r2SCAN predicts that interstitial Mn at the perfect 60° dislocation in Si (space group Fd-3m) (Burgers vector 1/2⟨110⟩, line along ⟨110⟩, glide plane (111), core structure: glide set, with a 5/7 ring and its core atoms paired along the line, one defect per 15.4 Å of line) has a distance between Mn and its closest neighboring atom at the core, charge +1 of 2.40 angstrom, a Löwdin charge on Mn at the dislocation core in charge state +1 of 0.92 e, a Hirshfeld μ(Mn), core site, charge state +1 of 3.80 μ_B, a lowest-energy site to core center distance (q = +1) of 1.7 angstrom and a ΔV/V (Voronoi) of its most favorable site in the clean core (q = +1) of 3.6 %.